Calculated properties

PBEsol on HSE06 geometries run on gallium mononitride, antisite N on the Ga sublattice, charge +3, spin 1/2, about Cs symmetry, nucleus: Ga with 4 N at 1.94 to 1.96 Å, 4.73 Å from the atom with the most spin, mean of 2 alike (remark: the sign means little, as η is near 1) finished: quadrupole coupling eQVzz/h of ⁶⁹Ga = -3.91 MHz
PBEsol on HSE06 geometries run on β-Ga2O3 (space group C2/m), vacancy of Ga, charge +2, spin 3/2, on the Ga site with 4 O at a mean 1.84 Å, about C1 symmetry, nucleus: Ga with 6 O at 1.85 to 2.22 Å, part of the defect, 3.5 Å from the atom with the most spin (remark: a lower, rearranged state exists; the state is in doubt; the ground state is unsure) finished: quadrupole coupling eQVzz/h of ⁶⁹Ga = 30.7 MHz, net spin on the atom (in its Voronoi cell) = -0.007 electrons